DFT results

| Formula | Space group | Case | Functional | Remark | Result |
|---|---|---|---|---|---|
| SrPdAuGe2 | F222 | - | DFT (PBEsol) | - | volume 20 Å³ per atom |
| AlGa<sub>3</sub>P<sub>2</sub>N<sub>2</sub> | Pm | - | TM | - | hole mass (harmonic mean over directions) 0.457 m_e |
| beta-diarsenic tritelluride | - | +1.6% equibiaxial strain in (0001), other strain components zero | r2SCAN+D3(BJ) | - | lowest optical phonon at the zone centre (negative if imaginary) -46.00 cm⁻¹ |
| CoPt3 | Pm-3m | -3% biaxial strain in the (001) plane | DFT (r2SCAN) | without LO-TO splitting | highest zone-center phonon 218 cm⁻¹ |
| Sb<sub>4</sub>Se<sub>3</sub> | Pnma | pressurized to 2 GPa | r2SCAN+D3(BJ) | without LO-TO splitting | highest zone-center phonon 220 cm⁻¹ |
| Ga<sub>3</sub>InNAs<sub>3</sub> | Pm | +3% equibiaxial strain in (010), other strain components zero | HSEsol | - | calculated band gap 0.0 eV |
| wurtzite CdSe | P63mc | -1% biaxial strain in the (11-20) plane | bond-order (force field) | - | energy relative to the unstrained cell 1.319 meV/atom; mean in-plane stress, positive in tension -0.861 GPa |
| PtRbO<sub>6</sub>I | P312 | ε<sub>biax</sub> = -0.8% in the (11-20) plane | PET-OMat-S (machine-learned potential) | - | volume 17 Å³ per atom |
| ordered GaTe0.25Se0.25S0.5 | Cm | +1% equibiaxial strain in (100) | r2SCAN+D3(BJ) | - | energy relative to the unstrained cell 1.801 meV/atom; mean in-plane stress, positive in tension 1.138 GPa |
| Na2CdSnCl6 | R3 | - | vdW-DF2 | - | volume 28 Å³ per atom |
| Ga<sub>3</sub>ZnBa | I-4m2 | - | DFT (r2SCAN) | - | density 6.207 g/cm³; mean distance to the nearest neighbour 2.808 Å; lattice constant a 4.503 Å; lattice constant c 10.87 Å; mean distance from the Zn site to its 4 nearest neighbours 2.648 Å |
| TiCsFrCl<sub>6</sub> | F-43m | - | optB86b-vdW | - | electron effective mass 2.67 electron masses |
| Zn<sub>4</sub>MgSe<sub>2</sub>Te<sub>3</sub> | I-4m2 | [001] axis strained by +2.4%, remaining dimensions unchanged | hybrid DFT (HSE06) | - | calculated band gap 2.0 eV |
| TiAs2O6Cl2 | P-3 | - | HSE06+D3 | - | calculated band gap 4.9 eV |
| CuHg2AlTe4 | I-42m | - | DFT (r2SCAN) | - | formation energy -0.3 eV per atom |
| ordered Mg<sub>0.25</sub>Zn<sub>0.75</sub>Cl<sub>2</sub> | C2 | - | DFT (r2SCAN) | - | bulk modulus 9 GPa |
| Ba3Lu2O7 | I4/mmm | at 12 GPa | DFT (PBEsol) | - | volume 15 Å³ per atom |
| Zn<sub>4</sub>CuAu<sub>2</sub> | R-3m | - | DFT (PBEsol) | - | bulk modulus 118 GPa |
| GaLuO<sub>3</sub> | Imma | - | DD-PBE0 | - | calculated band gap 5.7 eV |
| Zr3TiC | Pm-3m | - | SevenNet-l3i5 (machine-learned potential) | - | bulk modulus 138 GPa |
| MgCdHgS3 | P3m1 | - | PET-OMat-S (machine-learned potential) | - | formation energy -0.7 eV per atom |
| Rb2MgZnSTe2 | Cm | - | DFT (r2SCAN) | doubtful | electron effective mass 0.27 electron masses |
| Pt<sub>3</sub>W<sub>2</sub> | I4/mmm | in the Cr<sub>2</sub>Pt<sub>3</sub> lattice | PBEsol+SOC | - | density of states within about 0.2 eV of the Fermi level 0.698 states/eV per atom |
| In<sub>2</sub>Ni | I4/mcm | - | DFT-LDA | - | volume 18 Å³ per atom |
| Cd<sub>2</sub>SiS<sub>4</sub> | I-42m | uniaxial [100] strain of +2% | PET-OMat-S (machine-learned potential) | - | energy relative to the unstrained cell 0.886 meV/atom; uniaxial stress, positive in tension 0.561 GPa |
| ordered Si<sub>0.5</sub>Ge<sub>2.5</sub>P<sub>4</sub> | Cc | - | DFT (r2SCAN) | - | mean distance from Si to its 4 nearest neighbours 2.260 Å; mean distance from Ge to its 4 nearest neighbours 2.341 Å |
| InTi<sub>3</sub>C | Cmmm | in the Ti<sub>3</sub>InN lattice | DFT (PBEsol) | - | phonon-limited resistivity at 300 K 44 μΩ cm |
| Ga<sub>4</sub>AgRu<sub>2</sub> | I4/mmm | - | AM05 | - | volume 15 Å³ per atom |
| ordered In<sub>0.375</sub>Ga<sub>0.625</sub>Sb | I-4m2 | - | DFT (PBEsol) | - | formation energy -0.1 eV per atom |
| Al<sub>2</sub>CuCo | P4/mmm | - | DFT (r2SCAN) | - | density 6.046 g/cm³; mean distance to the nearest neighbour 2.506 Å; lattice constant a 4.070 Å; lattice constant c 2.926 Å; mean distance from the Co site to its 12 nearest neighbours 2.630 Å |
| SrFe2F6 | P-31m | - | PET-OMat-S (machine-learned potential) | doubtful: it relaxed to a cell whose proportions differ from the given one's by over 8% | bulk modulus 62 GPa |
| NbMo2Se2Te4 | P3m1 | at 1.5 GPa | rVV10 | - | volume 25 Å³ per atom |